Formula & System & Functional & Remark & Result \\
\hline
amorphous HfO2 with 6.7×10¹⁴ OH/cm² & reaction [C3H4F3S]* + HfCl4 → Cl* + [C3H4F3S]HfCl3 at a full inhibitor layer of CF3C2H4SH (bound by CF3C2H4SH + OH* → C3H4SF3* + H2O; 3.3 per nm²), less one molecule per cell,, supercell area of 1.19 nm² & rev-vdW-DF2//r2SCAN+rVV10 & not checked against measurements; one patch of a glass that a learned potential made & overall reaction energy, separated reactants to separated products 0.57 eV \\
pristine Cu(111) & reaction HfCl4 → HfCl3* + Cl* at a full inhibitor layer of butyltrihydroxysilane (bound by Si(nBu)(OH)3 → SiC4H11O3* + ½ H2; 5.4 per nm²), supercell area of 1.48 nm² & r2SCAN+rVV10 & not checked against measurements; includes a rearrangement of the surface; other bonds change too; the reference layer relaxed to a lower form & reaction energy to the adsorbed products, relative to the separated reactants 0.20 eV \\
bare Ru(0001) & reaction C5H7N2* + H2 → IMe + H* at a full inhibitor layer of 1,3-dimethylimidazol-2-ylidene (bound by IMe → C5H7N2* + ½ H2; 3.8 per nm²), 1.57 nm² cell & r2SCAN+rVV10 & this method missed its lab check on layers' densities and losses & reaction energy to the adsorbed products, relative to the separated reactants -0.37 eV; overall reaction energy, separated reactants to separated products 1.47 eV; ΔE_r for non-interacting reactants going to non-interacting products, with the surface annealed 1.34 eV; energy of desorption of the volatile product 1.84 eV \\
pristine W(110) & reaction MoO2Cl2 → MoO2Cl* + Cl* at a full inhibitor layer of butanethiol (bound by BuSH → C4H9S* + ½ H2; 6.1 per nm²), less one molecule per cell,, supercell area of 1.48 nm² & optB88-vdW//r2SCAN+rVV10 & not checked against measurements; the inhibitors move aside, over an unknown barrier; the reference layer relaxed to a lower form & reaction energy to the adsorbed products, relative to the separated reactants -3.52 eV \\
low-cristobalite SiO2(101) carrying 4.9 Si-H moieties per nm² & reaction Si-H* + HfCp(NMe2)3 → Si-NMe2* + HfH(C5H5)(NMe2)2 (HfCp(NMe2)3 = (cyclopentadienyl)tris(dimethylamido)hafnium), supercell area of 1.63 nm² & optB88-vdW//r2SCAN+rVV10 & not checked against measurements & reaction energy to the adsorbed products, relative to the separated reactants -0.11 eV; overall reaction energy, separated reactants to separated products 0.14 eV; energy of desorption of the volatile product 0.25 eV \\